{"formula": "amorphous In-Ga-O with In:Ga = 1:2", "case": "O atom (bonded to 1 In and 2 Ga; 3.88 Å from the defect) at an O vacancy (charge +2; the missing O was bonded to 1 In and 2 Ga; nearest metals Ga at 1.8 Å, In at 2.1 Å, Ga at 2.6 Å, Ga at 3.2 Å and In at 3.3 Å)", "xc": "HSE06 on r2SCAN geometries", "remark": "such values missed their lab check; a learned potential made the glass; includes a lasting rearrangement of the glass", "¹⁷O C_Q [MHz]": 6.63}
{"formula": "amorphous In-Zn oxide (In:Zn = 1:2)", "case": "O atom (bonded to 2 In and 2 Zn; 3.16 Å from the defect) at an O vacancy with one H 2.4 Å away (charge -1; as H on metal; the missing O was bonded to 2 In and 2 Zn; the metals nearest to the vacant site are In at 1.8 Å, Zn at 2.2 Å, In at 2.4 Å, Zn at 2.4 Å and Zn at 3.5 Å)", "xc": "r2SCAN", "remark": "such values missed their lab check; a learned potential made the glass; it may ionize in a larger cell; metals trap two of the electrons, and in HSE06 such forms are almost never as stable as charge +1", "¹⁷O C_Q [MHz]": 1.05, "EFG asymmetry parameter η": 0.23}
{"formula": "amorphous Ga-Zn-O with Ga:Zn = 5:1", "case": "O atom (bonded to 3 Ga at 1.85 to 1.91 Å), defect-free, quenched sample 8", "xc": "LAK on r2SCAN geometries", "remark": "such values missed their lab check; a learned potential made the glass", "¹⁷O C_Q [MHz]": 6.08}
{"formula": "amorphous In-Ga-O with In:Ga = 1:5", "case": "O atom (bonded to 2 In and 1 Ga; 3.30 Å from the defect) at an O vacancy holding two H (charge 0; as two H on metals; the missing O was bonded to 3 Ga; nearest metals Ga at 1.9 Å, Ga at 2.0 Å, Ga at 2.1 Å, Ga at 3.7 Å and Ga at 3.9 Å)", "xc": "LAK on r2SCAN geometries", "remark": "such values missed their lab check; a learned potential made the glass", "¹⁷O C_Q [MHz]": 5.06}
{"formula": "amorphous In-Ga-O with In:Ga = 2:1", "case": "O atom (bonded to 1 In and 2 Ga; 4.00 Å from the defect) at interstitial H (charge -1; as a hydroxyl; nearest metals Ga at 2.4 Å, In at 2.5 Å, In at 2.7 Å, In at 2.9 Å and In at 3.0 Å)", "xc": "LAK on r2SCAN geometries", "remark": "such values missed their lab check; a learned potential made the glass; the structure isn't a minimum in HSE06; it may ionize in a larger cell; metals trap two of the electrons, and in HSE06 such forms are almost never as stable as charge +1", "¹⁷O C_Q [MHz]": 3.51}
{"formula": "amorphous In-Ga-Zn oxide (In:Ga:Zn = 3:1:1)", "case": "O atom (bonded to 3 In and 1 Zn; to 2 In and 1 Zn without the defect; 3.74 Å from the defect) at interstitial H (charge +1; as a hydroxyl; nearest metals Zn at 2.3 Å, Zn at 2.5 Å, In at 2.6 Å, In at 2.8 Å and In at 2.8 Å)", "xc": "LAK on r2SCAN geometries", "remark": "such values missed their lab check; a learned potential made the glass; includes a lasting rearrangement of the glass", "¹⁷O C_Q [MHz]": 3.64}
{"formula": "amorphous Ga-Zn-O with Ga:Zn = 1:2", "case": "O atom (neighbours Ga at 1.80 Å (which has 4 O), Zn at 1.88 Å (4 O), Zn at 2.03 Å (5 O); 2.35 Å from the defect) at interstitial H (charge -1; as H on metal; nearest metals Ga at 1.6 Å, Zn at 1.7 Å, Zn at 2.8 Å, Ga at 3.1 Å and Zn at 3.4 Å)", "xc": "LAK on r2SCAN geometries", "remark": "such values missed their lab check; a learned potential made the glass; usually not the lowest form at this charge; includes a lasting rearrangement of the glass", "¹⁷O C_Q [MHz]": 4.78, "EFG asymmetry parameter η": 0.62}
{"formula": "amorphous In-Ga-Zn oxide (In:Ga:Zn = 3:2:1)", "case": "O atom (bonded to 1 In and 2 Ga at 1.84 to 2.15 Å), defect-free, quenched sample 8", "xc": "r2SCAN with semicore states", "remark": "such values missed their lab check; a learned potential made the glass", "¹⁷O C_Q [MHz]": 5.50}
{"formula": "amorphous In-Ga-Zn-O (In:Ga:Zn = 1:2:1)", "case": "O atom (bonded to 1 In, 2 Ga and 1 Zn; 3.53 Å from the defect) at an O vacancy (charge +2; the missing O was bonded to 2 Ga and 1 Zn; nearest metals Ga at 1.9 Å, Zn at 2.3 Å, Ga at 2.6 Å, Zn at 3.2 Å and Zn at 3.2 Å)", "xc": "HSE06 on r2SCAN geometries", "remark": "such values missed their lab check; a learned potential made the glass", "¹⁷O C_Q [MHz]": 3.84}
{"formula": "amorphous In-Ga-Zn-O (In:Ga:Zn = 2:1:3)", "case": "O atom (neighbours Zn at 1.99 Å (which has 4 O), Zn at 2.00 Å (4 O), In at 2.33 Å (6 O), In at 2.42 Å (6 O), In at 2.58 Å (6 O); 2.69 Å from the defect) at an O vacancy holding one H (charge -1; as H on metal; the missing O was bonded to 1 In and 3 Zn; nearest metals Zn at 2.0 Å, Zn at 2.2 Å, In at 2.2 Å, Zn at 2.4 Å and Zn at 3.2 Å)", "xc": "r2SCAN", "remark": "such values missed their lab check; a learned potential made the glass; it may ionize in a larger cell; metals trap two of the electrons, and in HSE06 such forms are almost never as stable as charge +1; the sign means little, as η is near 1", "¹⁷O C_Q [MHz]": 1.93, "EFG asymmetry parameter η": 0.91}
{"formula": "amorphous In-Ga-O with In:Ga = 3:1", "case": "O atom (bonded to 3 In; 3.11 Å from the defect) at an O vacancy holding two H (charge 0; as two H on metals; the missing O was bonded to 4 In; nearest metals In at 2.2 Å, In at 2.2 Å, In at 2.2 Å, In at 2.4 Å and In at 3.7 Å)", "xc": "LAK on r2SCAN geometries", "remark": "such values missed their lab check; a learned potential made the glass", "¹⁷O C_Q [MHz]": 4.51}
{"formula": "low-density amorphous InGaZnO₄ (5.53 g/cm³)", "case": "O atom (bonded to 2 In and 1 Ga; 2.88 Å from the defect) at an O vacancy with one H 2.2 Å away (charge -1; as H on metal; the missing O was bonded to 2 In and 1 Ga; the metals nearest to the vacant site are In at 1.4 Å, In at 1.9 Å, Ga at 2.9 Å, Zn at 3.0 Å and Ga at 3.1 Å)", "xc": "r2SCAN", "remark": "such values missed their lab check; a learned potential made the glass; it may ionize in a larger cell; metals trap two of the electrons, and in HSE06 such forms are almost never as stable as charge +1", "¹⁷O C_Q [MHz]": 3.89, "EFG asymmetry parameter η": 0.59}